Simulation summary

Calculations on tetragonal SrCaLa4In2N2 (space group I4/mmm) with LDA (remark: doubtful: it includes the strain energy of another functional's geometry) yield a mixing energy relative to SrLa2InN and CaLa2InN in the P4/mmm structure of 2.033 meV atom⁻¹.